Simulation summary

Q: What does a mean-field microkinetic model on rev-vdW-DF2 (worse than guessing on published processes) give for thermal ALD of Rh on Rh(111) from Rh(acac)(CO)2, then CH3CH2I, then H2 (doses: 10 Pa for 2 s then 100 Pa for 10 s then 100 Pa for 10 s, with 5 s purges, acac: acetylacetonate) (remark: this model missed its lab check; the model has no sink for the precursor's carbon, so any that stays limits growth; saturation is unsure, as dense layers rebuild the surface; unlimited, CVD-like growth from an endless supply of gas, with solid C favoured)?
A: The net Rh gain per ALD cycle at a substrate temperature of 300 °C is 6.0 atoms/nm² and the net Rh gain per ALD cycle at a substrate temperature of 400 °C is 51 atoms/nm².

Q: What does a mean-field microkinetic model on r2SCAN+rVV10//rev-vdW-DF2 (worse than guessing on published processes) give for the RhSi thermal ALD recipe (dose 1: Rh(acac)3, dose 2: SiH3CH3, substrate: Si-terminated MnP-type RhSi(011), cell axes b < a < c) (doses: 10 Pa for 2 s then 100 Pa for 10 s, with 5 s purges, acac: acetylacetonate) (remark: this model missed its lab check; growth from the precursor alone may be false; the model has no sink for the precursor's carbon, so any that stays limits growth; no growth of RhSi, with solid C favoured; that may be false, as this functional puts deposition too far uphill; not yet steady)?
A: The net Rh gain per ALD cycle at a substrate temperature of 200 °C is 0.00 atoms/nm² and the net Si gain per ALD cycle at a substrate temperature of 200 °C is 0.00 atoms/nm².